Simulation summary

With WC, we obtain for a neutral Ga vacancy (10-fold site) in LaFe2Ga9 [P6/mmm] (24-atom cell, from the pure elements) (remark: doubtful: it includes the strain energy of another functional's geometry) an energy of formation of 1.60 eV.

Calculations on the (100) surface plane of RuHf2Ge2 [P4/mbm, #127] (12.8-Å-thick slab) with DFT-r2SCAN yield a mean density of states in a window of roughly ±0.2 eV centred on EF of 0.531 states/eV per atom.

Calculations on BeSnSb2 [I-42d] with DFT-PBEsol yield a mean atomic volume of 27.6 A^3/atom.

With DFT-r2SCAN, we obtain for the point defect Hg_Zn (site 3 of 3) in Zn11Ca [I41/amd, #141] (1 of 22 replaced) a mean density of states in a window of roughly ±0.4 eV centred on EF of 0.187 states/eV per atom.